First-principles data

With PET-OMAD-S (machine-learned potential), we obtain for Al2PSb (R3m) (-1.6% biaxial strain in the (11-20) plane) a lowest optical phonon at the zone centre (negative if imaginary) of 62.93 cm⁻¹. With BLYP, we obtain for a 2D slab of bismuth(III) telluride (Bi₂Te₃) a lowest optical phonon at the zone centre (negative if imaginary) of 32.44 cm⁻¹.